DFT results

Calculations on an O atom (in HO3Ru; bonded to Ru, and to Ge of the surface) of reacted RuO4 (split into GeHO3Ru (with GeH from the slab, on Ge) and O (on Ge)) on (2×1)-reconstructed Ge(100) surface with each dimer atom capped by one H (coverage 0.78 per nm²) with r2SCAN on r2SCAN+rVV10 geometries (remark: other products may be lower) yield a ground-state QTAIM charge of O of -1.00 e.
With r2SCAN+rVV10, we obtain for Ni/β-Si3N4(0001) (single adatom, clean surface) (remark: this method missed its lab check on barriers; functionals disagree on its spin; the surface is metastable, as it has a lower form) a minimum activation energy for surface diffusion by hopping of 1.362 eV.
Calculations on a surface O atom (bonded to Ga, and to Ga of the adsorbate; accepting an H bond from O; 0.6 Å below the adsorbate-free surface's top heavy atom) beside the adsorbed product of the step O-Ga(NMe2)2* + H2O → O-Ga(NMe2)(OH)* + HNMe2 (earlier: Ga(NMe2)3 monomer binds at O-H and loses NMe2 as HNMe2) on a-InGaZnO4 (6.9 OH/nm²) (coverage 0.86 per nm²) with PBEsol ΔSCF on r2SCAN+rVV10 geometries (remark: its lab check passed, but had no case like this; one small patch, and a learned potential made the glass; the surface is metastable, as it has a lower form; the product may have lower forms) yield an O 1s binding energy (referenced to the vacuum level of the adsorbate-free surface, calibrated to one measured line) of 535.06 eV and a ΔEB(O 1s) relative to the substrate line of 0.41 eV.
Calculations on an O atom (bonded to 2 In and 2 Zn; 2.72 Å from the defect) at an O vacancy holding one H (charge -1; as H on metal; the missing O was bonded to 3 In and 1 Zn; nearest metals In at 2.0 Å, Zn at 2.4 Å, In at 2.4 Å, In at 2.5 Å and Zn at 2.9 Å) in amorphous In-Ga-Zn oxide (In:Ga:Zn = 2:1:3) with r2SCAN meta-GGA (remark: such values missed their lab check; a learned potential made the glass; metals trap two of the electrons, and in HSE06 such forms are almost never as stable as charge +1; includes a lasting rearrangement of the glass) yield a C_Q (e²qQ/h) of ¹⁷O of 2.71 MHz and an EFG asymmetry parameter η of 0.17.
With rev-vdW-DF2//r2SCAN+rVV10, we obtain for the reaction WF5* → WF4* + F* (further dissociation; following WF6 → WF5* + F*; the grafted W is bonded to four Al of the surface) on unpassivated Al(111) surface (1.10 nm² cell) (remark: not checked against measurements; a structure isn't fully relaxed; the initial surface has a lower form; the starting surface has a lower form) an energy of reaction to the product, lowest-energy site found of -0.97 eV.
With optB88-vdW//rev-vdW-DF2, we obtain for the reaction Ir(EtCp)(chd)(g) + 7 NH3(g) → Ir(s) + C6H6(g) + 7 HCN(g) + 25/2 H2(g) (chd: 1,3-cyclohexadiene) (remark: this method missed its lab check, putting depositions too far uphill) an E_elec(products) − E_elec(reactants) of 13.76 eV, a ΔG at 200 °C with each gas at 1 bar of 2.81 eV, a ΔG at 300 °C with each gas at 1 bar of 1.13 eV and a ΔG at 400 °C with each gas at 1 bar of -0.58 eV.
Calculations on the aqueous oxidation of the Si-Si bond of SiH(NH2)2-SiH3 (a cluster model of silicon-rich nitride) by HO2⁻ (3 further explicit waters, etchant at 1 mol/L, multistep oxidation) with LC-ωPBE-D3(BJ)/SMD//B3LYP-D4 (remark: this method missed its lab check) yield a G_rel of the reactant complex (RC) at 25 °C, with the infinitely separated reactants set to zero of 17.4 kJ mol⁻¹, an activation free energy from the separated reactants to the first transition state (Si–O bond formation) at 25 °C of 31.6 kJ mol⁻¹, a free energy of the adduct intermediate relative to the isolated reactants at 25 °C of 10.9 kJ mol⁻¹, a Gibbs free energy of TS2 (Si–O bond formation, Si–Si and O–O bond cleavage) relative to the separated reactants at 25 °C of 55.9 kJ mol⁻¹ and a Gibbs energy ΔG of the post-reactive complex relative to the reactants at infinite separation (25 °C) of -542.1 kJ mol⁻¹.
With rev-vdW-DF2, we obtain for the reaction SiH2C(CH3)(NCH3)2* → Me-amd* + SiH2* on Ni/Si-terminated NiSi(010) (axes b < a < c) (Me-amd: N,N'-dimethylacetamidinate) (remark: this method missed its lab check) a forward barrier Ea,fwd, referenced to the adsorbed reactant of 0.33 eV.